Compound; Symmetry; Method; Li-site bond length averaged over the 18 nearest neighbours [Å]
Na2LiSbSeS3; Cm; DFT (r2SCAN); 3.675